Calculated properties

## AsBiIn5Sb3 in R3m, rhombohedral, (11-20) surface plane
r²SCAN+rVV10 results
γ_surf: 0.46 J/m²

## HfO6Rb2Te in Fm-3m, cubic, (3 1 1) surface plane
r²SCAN+rVV10 results
γ_surf: 1.24 J/m²

## S in R-3, rhombohedral, (11-20) surface plane
r²SCAN+rVV10 results
γ_surf: 0.18 J/m²

## Sb2SnZn in F-43m, cubic, (1 1 0) surface plane
r²SCAN+rVV10 results
γ_surf: 0.51 J/m²